DFT results

| Formula | Space group | Case | Method | Remark | Result |
|---|---|---|---|---|---|
| orthorhombic MnFe2Ni3 | Amm2 | (010)-oriented surface, 5.2-Å-thick slab | BEEF-vdW | - | DOS within ~0.2 eV of E_F 1.113 states/eV per atom; highest spin moment of any atom 3.746 μ_B |
| hexagonal MoPt5 | P-62m | (10-10)-oriented surface, 16.6-Å-thick slab | BEEF-vdW | - | DOS within ~0.2 eV of E_F 1.152 states/eV per atom |
| tetragonal CaPt2AlSi | P4/nmm | - | r2SCAN+SOC | - | DOS within ~0.2 eV of E_F 0.543 states/eV per atom |
| FeNi2 | Cmcm | (001) surface, 3.5 Å film | HSE06 | doubtful: the cells may be in different spin or electronic states, so their differences needn't come from the stated change | DOS within ~0.2 eV of E_F 0.221 states/eV per atom; spin polarisation in the vicinity of the Fermi level 11.59 %; highest spin moment of any atom 3.364 μ_B |
| Sr2PdAl | R3m | (11-20) surface, 4.4 Å film | HSE06 | doubtful | DOS within ~0.2 eV of E_F 0.567 states/eV per atom |
| LaY4Au5 | - | slab model of the (110) surface, film thickness ~10 Å | MS0 | doubtful | DOS within ~0.2 eV of E_F 0.820 states/eV per atom |
| orthorhombic YPt2Ge | Pnma | (110)-oriented surface, 7.6-Å-thick slab | r2SCAN | - | DOS within ~0.2 eV of E_F 0.426 states/eV per atom |
| Ti2PdNi2 | P4/mbm | - | r2SCAN | - | DOS within ~0.2 eV of E_F 0.528 states/eV per atom |
| orthorhombic Ba3Ge4 | Immm | (010)-oriented surface, 12.4-Å-thick slab | r2SCAN | - | DOS within ~0.2 eV of E_F 0.446 states/eV per atom |
| tetragonal YMnSiN | P4/nmm | (100)-oriented surface, 7.2-Å-thick slab | HSE06 | - | DOS within ~0.2 eV of E_F 0.209 states/eV per atom; spin polarisation in the vicinity of the Fermi level -44.68 %; highest spin moment of any atom 3.656 μ_B |
| tetragonal LaCu2GaGe | P4/nmm | (100)-oriented surface, 8.4-Å-thick slab | HISS | - | DOS within ~0.2 eV of E_F 0.575 states/eV per atom |
| tetragonal Zr2AuGe2 | P4/mbm | (100)-oriented surface, 6.8-Å-thick slab | r2SCAN | - | DOS within ~0.2 eV of E_F 0.738 states/eV per atom |